Simulation summary

InGa4Sb5 in R3m, (11-20) surface, 6.6 Å film
functional: DFT (PBEsol)
E_surf: 0.5 J m⁻²